Calculated properties

formula & case & theory & remark & result \\
\hline
SiMe3(NHSiMe3) adsorbed on hydroxylated monoclinic HfO2(-111), with 2.3 terminal OH and 2.3 bridging OH per nm² & non-dissociative adsorption, θ = 0.76 nm⁻² & r2SCAN+rVV10 & not checked against measurements & energy of adsorption, negative when adsorption is favorable -1.34 eV \\
MoBr on Si-terminated Mo$_5$Si$_3$(110) & - & rev-vdW-DF2 & - & q$_{Bader}$(ads) -0.29 e; ΔΦ upon adsorption (1 adsorbate per 1.01 nm²) -0.38 eV; largest harmonic frequency of the adsorbed species 214 1/cm \\